Calculated properties

## substitutional indium (In_Hf) near the interface in an amorphous HfO$_{2}$-on-In$_{3}$GaZn$_{2}$O$_{8}$ stack, both layers amorphous, 0.0 Å into the amorphous In3GaZn2O8 from interface 1, at a site bonded to 6 O
TASK results
remark: one site in one model; shallow levels aren't counted
stable charge state q at E$_{F}$ = E$_{V}$ (amorphous In$_{3}$GaZn$_{2}$O$_{8}$): 1 e
stable charge state at the CBM of amorphous In$_{3}$GaZn$_{2}$O$_{8}$: -1 e